Computed values

Task: estimate the LDA result for BaSrTi2O6 (Amm2) (remark: doubtful).
Answer: hole mass (harmonic mean over directions) 1.230 m_e

Task: estimate the PBEsol result for monoclinic LiNbO3 (C2/m).
Answer: hole mass (harmonic mean over directions) 1.483 m_e

Q: What does PBEsol give for rhombohedral Br3I3Rb2S (R3m) ([0001], [1-100] shear strain component = +4.5%) (remark: doubtful)?
A: The hole mass (harmonic mean over directions) is 0.784 m_e.

Q: What does r2SCAN give for monoclinic GeS4Se4Sn2Ti (C2) (at the lattice parameters of Sn2SiGeS4Se4)?
A: The hole mass (harmonic mean over directions) is 0.803 m_e.

Task: estimate the PBE+D3(BJ) result for Na5Cl4Br (I4/mmm) (remark: doubtful).
Answer: hole mass (harmonic mean over directions) 1.528 m_e

Q: What does PBE give for tetragonal ordered BaZr0.5Ti0.5O3 (P4/mmm) (remark: doubtful)?
A: The hole mass (harmonic mean over directions) is 1.325 m_e.

Task: estimate the RPBE+U result for tetragonal ordered SrZr0.5Ti0.5O3 (P4/mbm) (remark: doubtful).
Answer: hole mass (harmonic mean over directions) 1.800 m_e

Task: estimate the GLLB-SC result for orthorhombic CaH8Mg3 (Immm) (P = 4.5 GPa).
Answer: hole mass (harmonic mean over directions) 1.008 m_e

Q: What does LDA give for HfSnS4 (P-3m1)?
A: The hole mass (harmonic mean over directions) is 0.770 m_e.

Task: estimate the PBEsol result for monoclinic Li5O5Ta (C2/m) (remark: doubtful).
Answer: hole mass (harmonic mean over directions) 1.829 m_e

Task: estimate the r2SCAN+D3(BJ) result for tetragonal ordered Ga0.875Al0.125P (P-4m2) (under biaxial strain of +1.2% in the (001) plane).
Answer: hole mass (harmonic mean over directions) 0.246 m_e, energy relative to the unstrained cell 2.663 meV/atom and mean in-plane stress, positive in tension 1.751 GPa

Q: What does r2SCAN give for monoclinic Br10ClIRb12 (C2/m) (remark: doubtful)?
A: The hole mass (harmonic mean over directions) is 1.325 m_e.

Q: What does PBEsol give for monoclinic ordered Ge0.5Si0.5O2 (Cc) (under biaxial strain of -1% in the (100) plane) (remark: doubtful)?
A: The hole mass (harmonic mean over directions) is 6.003 m_e.

Task: estimate the LDA result for SnGe3Se3Te (Pm) (+1.5% uniaxial strain along [010]).
Answer: hole mass (harmonic mean over directions) 0.306 m_e

Q: What does PBEsol give for TlAu3O2 (P-3m1) (remark: doubtful: the gap is so narrow that the bands may be inverted)?
A: The hole mass (harmonic mean over directions) is 0.582 m_e.

Q: What does PBE give for orthorhombic GeO3Zr (Amm2)?
A: The hole mass (harmonic mean over directions) is 0.863 m_e.

Q: What does PBEsol give for Mo4SeTe7 (P3m1) (-1% uniaxial strain along [1-100])?
A: The hole mass (harmonic mean over directions) is 1.693 m_e.

Task: estimate the PW91 result for rhombohedral ordered AgTa0.5Nb0.5O3 (R3).
Answer: hole mass (harmonic mean over directions) 1.671 m_e

Q: What does AM05 give for trigonal ordered In0.5Al0.5N (P3m1) (under biaxial strain of +1% in the (0001) plane)?
A: The hole mass (harmonic mean over directions) is 0.395 m_e.

Q: What does r2SCAN give for orthorhombic GeSi5 (Imm2) ([100], [001] shear strain component = +2.4%)?
A: The hole mass (harmonic mean over directions) is 0.210 m_e, the energy relative to the unstrained cell is 2.970 meV/atom and the shear stress is 1.935 GPa.

Q: What does PBE give for monoclinic ordered ZnGeAs0.5P1.5 (C2) (P = 4.5 GPa)?
A: The hole mass (harmonic mean over directions) is 0.189 m_e.

Q: What does LDA give for orthorhombic LaNaO6Ti2 (Pmm2) (P = 7.5 GPa) (remark: doubtful)?
A: The hole mass (harmonic mean over directions) is 1.176 m_e.

Q: What does PBE give for YBiIn2O6 (P-3m1)?
A: The hole mass (harmonic mean over directions) is 1.752 m_e.

Task: estimate the MS2 result for BiSbSe2Te (R3m).
Answer: hole mass (harmonic mean over directions) 0.131 m_e